{"formula": "CsRbOs2O8", "sg": "C2/m", "xc": "r2SCAN+rVV10", "Os–O nearest-neighbor distance [angstrom]": 1.74, "Rb–O nearest-neighbor distance [angstrom]": 2.82, "Cs–O nearest-neighbor distance [angstrom]": 3.04}
{"formula": "InLi5Se4", "sg": "Pmmn", "xc": "r²SCAN", "mean atomic volume [Å³/atom]": 22.2}